crystal, space group, system, theory, remark, E_f [eV]
GaInSb₂, P3m1, "neutral antisite Sb on the In sublattice, 36-atom cell, from the pure elements", PBE+D3(BJ), doubtful: it includes the strain energy of another functional's geometry, 1.26
Ga₃Al₂P₄As, Imm2, "neutral Ga vacancy defect (next to 2 As and 2 P), 30-atom cell, from the pure elements", LDA, doubtful: it includes the strain energy of another functional's geometry, 4.25